At the rev-vdW-DF2 level, subsurface interstitial O under the stepped Ru(10-15) surface (1.0 O atoms/nm², most stable site up to 2.15 Å deep) shows a frozen-host frequency of the lowest-lying of the three vibrational modes of the oxygen atom of 225 cm-1, a wavenumber ν̃ of the second highest of three localised oxygen vibrations in a static lattice of 564 cm-1 and a highest of three vibrational eigenfrequencies with only the O atom free to move of 618 cm-1.
According to HSE06 ΔSCF on r²SCAN+rVV10 geometries, a surface Al atom (bonded to 5 O; 1.5 Å below the adsorbate-free surface's top heavy atom) beside intact adsorbed BCl3 on bare alpha-Al2O3 (0001) (0.73 nm⁻² coverage) (remark: its lab check passed, but had no case like this; at best metastable, as a reacted form is lower; a bond of the surface opens) has an Al 2p3/2 binding energy shift relative to the substrate peak of 0.31 eV.